Simulation summary

[r²SCAN+rVV10] hydroxylated monoclinic HfO2(-111), with 2.3 terminal OH and 2.3 bridging OH per nm², reaction MoO2Cl2 → MoO2Cl* + Cl* at a full inhibitor layer of (dimethylamino)trimethylsilane (bound by SiMe3(NMe2) + H* → SiC3H9* + C2H7N; 3.1 per nm²), 1.31 nm² cell (remark: not checked against measurements; in the adsorbed product the ligand only bridges to the surface): ΔE_r for forming the adsorbed products from the non-interacting reactants = -0.81 eV
[rev-vdW-DF2//r²SCAN+rVV10] bare cubic TaN(100), distorted, reaction Ta(NMe2)5 → Ta(NMe2)4* + NMe2* (Ta(NMe2)5 = pentakis(dimethylamido)tantalum), 1.54 nm² cell (remark: not checked against measurements; a structure isn't fully relaxed; its electronic state is in doubt; the ideal slab's distortion is peculiar to this cell): ΔE_r for forming the adsorbed products from the non-interacting reactants = -4.28 eV
[optB88-vdW//r²SCAN+rVV10] bare (110) face of tungsten, reaction [C6H6N]* + HfCp2Me2 → Me* + [C6H6N]Hf(C5H5)2Me* (HfCp2Me2 = bis(cyclopentadienyl)dimethylhafnium) at a full inhibitor layer of aniline (bound by aniline → C6H6N* + ½ H2; 2.7 per nm²), 1.48 nm² cell (remark: not checked against measurements): ΔE_r for forming the adsorbed products from the non-interacting reactants = -1.02 eV
[HSE06-D3(BJ)//r²SCAN+rVV10] amorphous WO3 with 4.1 OH per nm² (a model of tungsten's native oxide), carrying the product of Mo(PhEt)2 → Mo(PhEt)* + PhEt, reaction Mo(PhEt)* + H2 → MoH(PhEt)* + H* (with that H on an atom that held the fragment), 1.46 nm² cell (remark: not checked against measurements; one patch of a glass that a learned potential made; the path runs on past a lower product; the precursor's own reaction is doubtful): ΔE_r for forming the adsorbed products from the non-interacting reactants = 0.26 eV
[HSE06-D3(BJ)//r²SCAN+rVV10] silicon (100)-(2×1) surface in which every dimer carries one NH₂ group and one hydrogen atom (NH₂ always on the same side of the row), reaction Ru(tmm)(CO)3 → Ru(tmm)(CO)2* + CO (Ru(tmm)(CO)3 = tricarbonyl(trimethylenemethane)ruthenium) at a full inhibitor layer of butanethiol (bound by BuSH + NH2* → C4H9S* + NH3; 3.4 per nm²), 1.18 nm² cell (remark: not checked against measurements): ΔE_r for forming the adsorbed products from the non-interacting reactants = 1.68 eV, reaction energy between isolated reactants and isolated products = 1.18 eV
[r²SCAN+rVV10] amorphous Si₃N₄, surface groups: 4.3 NH₂/nm² + 4.3 NH/nm², reaction N-H* + Ru(EtCp)2 → N-Ru(EtCp)* + EtCpH (Ru(EtCp)2 = bis(ethylcyclopentadienyl)ruthenium) at a full inhibitor layer of phenol (bound by phenol → C6H5O* + H*; 1.7 per nm²), less one molecule per cell,, 1.16 nm² cell (remark: not checked against measurements; its edge-sharing tetrahedra may be unusually reactive; one patch of a glass that a learned potential made; the slab has a lower form): ΔE_r for forming the adsorbed products from the non-interacting reactants = 0.72 eV, reaction energy between isolated reactants and isolated products = 2.16 eV
[RPBE//r²SCAN+rVV10] bare (0001) face of cobalt, reaction Mo(cht)(CO)3 → C10H7MoO3* + H* (by C-H scission; Mo(cht)(CO)3 = tricarbonyl(cycloheptatriene)molybdenum), 0.84 nm² cell (remark: not checked against measurements; other bonds change too): ΔE_r for forming the adsorbed products from the non-interacting reactants = 0.97 eV
[ωB97M-V//r²SCAN+rVV10] amorphous SiO₂ surface bearing 4.1 OH groups per nm², reaction [C7H5O2]* + HfCl4 → Cl* + [C7H5O2]HfCl3 at a full inhibitor layer of benzoic acid (bound by PhCOOH + OH* → C7H5O2* + H2O; 3.4 per nm²), less one molecule per cell,, 1.45 nm² cell (remark: not checked against measurements; one patch of a glass that a learned potential made; the slab has a lower form): reaction energy between isolated reactants and isolated products = 0.57 eV